Calculated properties

1. non-crystalline InGaZnO$_4$, O atom (bonded to 2 In and 1 Zn; 3.23 Å from the defect) at an O vacancy holding one H (charge +1; as H on metal; the missing O was bonded to 1 In, 1 Ga and 1 Zn; nearest metals Zn at 1.9 Å, Ga at 2.0 Å, In at 2.2 Å, Ga at 2.6 Å and Ga at 2.9 Å): HSE06 on r2SCAN geometries (remark: such values missed their lab check; a learned potential made the glass) oxygen-17 quadrupolar coupling C_Q 5.99 MHz
2. bare TiN(100) slab, reaction Hthd → thd* + H* (by O-H scission, with the H going to the surface's N; Hthd = 2,2,6,6-tetramethyl-3,5-heptanedione (enol)), supercell area 1.78 nm², p$_{gas}$ = 10 Pa: transition-state theory on r2SCAN+rVV10 (remark: this method missed its lab check on sticking probabilities; a structure isn't fully relaxed; the path was followed in a higher electronic state) Arrhenius activation energy of the reaction from the adsorbed state at 250 °C 1.01 eV, log10 of the pre-exponential factor for the reaction from the adsorbed state in s⁻¹ at 250 °C 14.4, log10[k(250 °C)/s⁻¹] for the adsorbed precursor state reacting 4.7, log10 of the reverse rate constant in s⁻¹ at 250 °C 6.7, log10 of the forward turnover frequency in s⁻¹ at 250 °C, neglecting the reverse reaction 4.1
3. the gas-phase reaction Sc(Me-amd)Cp2 → Sc(CH3NC(CH2)NCH3)Cp + CpH, Me-amd: N,N'-dimethylacetamidinate: r2SCAN+rVV10//PBE0-D3(BJ) (remark: the same calculation in ωB97M-V missed its lab check on main-group barriers; the saddle lies below the separated products) activation enthalpy at 298 K (one step) 202.0 kJ mol⁻¹
4. HfO$_2$(-111) (monoclinic, hydroxylated, 2.3 terminal OH nm⁻² + 2.3 bridging OH nm⁻²), surface O atom (bonded to 3 Hf, and to Mo of the adsorbate; 1.1 Å below the adsorbate-free surface's top heavy atom) beside intact adsorbed MoF6, surface concentration Γ = 0.76 nm⁻²: r2SCAN+rVV10 (remark: partly dissociated, with a bond stretched by over 18%) shortest O–Hf bond 2.26 Å, length of the longest oxygen–hafnium bond 2.40 Å, interatomic distance of the O-Mo bond (substrate to adsorbate) 1.95 Å
5. SiH$_2$I$_2$/Mo(111): rev-vdW-DF2 (remark: this method missed its lab check on binding energies; some starts fell apart, so it may be short-lived) harmonic Gibbs free energy of adsorption at 10 Pa and 200 °C -0.07 eV, harmonic Gibbs free energy of adsorption at 10 Pa and 300 °C 0.18 eV, harmonic Gibbs free energy of adsorption at 10 Pa and 400 °C 0.43 eV
6. second transition state in the aqueous cleavage of the Si-N bond of Si(OH)2-NH in the ring Si(OH)2NH(SiH2NH)2 (a cluster model of silicon nitride) by HF2⁻, 3 further explicit waters, etchant at 1 mol/L, associative path; at this point: Si-N breaks: B3LYP-D4/C-PCM r(Si–N_leaving) 2.392 Å, unsigned wavenumber of the imaginary mode 172 1/cm
7. interstitial F in amorphous In-Ga-Zn oxide (In:Ga:Zn = 2:1:1), at a site where it rests at charge -1 as a fluoride ion, with F bonded to In at 2.11 Å, In at 2.30 Å, Fermi level at the conduction band minimum, against ½F2: DFT (r2SCAN) (remark: a learned potential made the glass; not checked against measurements; one site in one model; includes a lasting rearrangement of the glass) defect formation energy E^f[X^q] for q = -1 -3.12 eV
8. rock-salt YS (space group Fm-3m), r2SCAN lattice parameters and atomic positions: HSE06 + Boltzmann transport with a constant mean free path (remark: the same calculation in r2SCAN missed its lab check) apparent carrier conc. n$_{Hall}$ at 295 K (from magnitude of avg. R$_H$) 3.00 ×10²² cm⁻³, μ$_{Hall}$/ℓ (T = 295 K, MFP ℓ in nm) 2.07 cm²/Vs